Simulation summary

SrSi2 (space group P4_332, No. 212) / PET-OMAD-S (machine-learned potential) (remark: without LO-TO splitting) / highest-frequency Γ mode without LO–TO splitting 419 cm-1
ordered Zr0.5Ti0.5N (space group Pmmn, No. 59) / GGA-PBEsol (remark: without LO-TO splitting) / highest-frequency Γ mode without LO–TO splitting 559 cm-1
AlGa3AsSb3 (space group Pmm2, No. 25), -1.2% equibiaxial strain in (100) / r²SCAN (remark: without LO-TO splitting) / highest-frequency Γ mode without LO–TO splitting 341 cm-1
ZnNiAs (space group F-43m, No. 216) / GGA-PBEsol (remark: without LO-TO splitting) / highest-frequency Γ mode without LO–TO splitting 225 cm-1